Computed values

With Tersoff (force field), we obtain for GeSi<sub>7</sub> (space group Cm) (external pressure of 0.5 GPa) (remark: without LO-TO splitting) a highest-frequency Γ mode without LO–TO splitting of 534 cm⁻¹.
Calculations on GaInSe<sub>3</sub> (space group R32) with GGA-PBEsol (remark: without LO-TO splitting) yield a highest-frequency Γ mode without LO–TO splitting of 214 cm⁻¹.